First-principles data

KLi₃P in P-3m1, no. 164
functional: r2SCAN+rVV10
theoretical density: 1.24 g/cm^3
cohesive energy per atom: 2.39 eV atom⁻¹

LiLaTe2 in R-3m, temperature: 300
functional: PET-OMat, anharmonic (SCPH) (on a structure that the potential relaxed and DFT didn't)
static ω_min in the supercell (SCPH, ML potential, T = 300 K): 13 cm^-1
SCPH static frequency of the lowest cell-doubling phonon at 300 K with an MLIP: 19 cm^-1
anharmonicity measure σ^A at 300 K (SCPH, MLIP): 0.33
F_vib(300 K, SCPH, MLIP): -60.8 meV atom⁻¹
minimum T with no imaginary phonon modes (SCPH + MLIP): 0.0 K

HfAuZn in P6₃/mmc, no. 194
functional: r2SCAN
magnetic moment: 0.00 Bohr magnetons per atom

Sr₄NiPdCu₂ in P-6m2, no. 187
functional: r2SCAN
mean atomic volume: 31.2 Å^3/atom

HoAu₃ in Pmmn, no. 59
functional: r2SCAN
enthalpy of formation: -0.78 eV atom⁻¹

NaGaSeS in Ima2
functional: r2SCAN
optical permittivity ε_opt: 5.40

Ba4PtSe3 in Pm-3m
functional: r2SCAN+rVV10
magnetic moment: 0.00 Bohr magnetons per atom

CsCuZrTe₃ in Cmcm, no. 63
functional: r2SCAN
theoretical density: 5.62 g/cm^3
decomposition energy (negative if stable): -28 meV atom⁻¹
cohesive energy per atom: 3.82 eV atom⁻¹

Na4Si5O12 in Ima2
functional: r2SCAN+rVV10
enthalpy of formation: -2.78 eV atom⁻¹

Sr₂TaTcO₆ in Fm-3m, no. 225
functional: r2SCAN
maximum local moment m_max: 1.23 Bohr magnetons
spontaneous magnetization: 0.18 T
unsigned degree of spin polarisation at EF: 100 %
lowest energy among non-FM spin configurations, referenced to FM: 119 meV per magnetic atom

rutile iridium(IV) oxide
functional: PBEsol
calculated bandgap: 0.00 eV
experiment: band gap 0 eV (rutile, metallic, no gap)

W₂ReB₁₂ in Cmcm, no. 63
functional: r2SCAN
theoretical density: 9.27 g/cm^3
decomposition energy (negative if stable): 23 meV atom⁻¹
cohesive energy per atom: 6.75 eV atom⁻¹
N(EF): 0.13 per eV per atom